First-principles data

| compound | space group | method | remark | E_f [eV atom⁻¹] |
|---|---|---|---|---|
| GaAlIn₄Se₃S₃ | Cm | r2SCAN+D3(BJ) | doubtful: it includes the strain energy of another functional's geometry | -0.70 |